Compound, Space group, Case, Theory, Substitution energy [eV]
Ta3C2, R-3m, "Zr substituting for Ta (6-fold site), 1 in 21", DFT-PBEsol, -0.53
Hf2NbC3, P-3m1, "titanium incorporated on the niobium sublattice (Ti_Nb), on 1 of 4 sublattice sites", DFT (r2SCAN), -0.55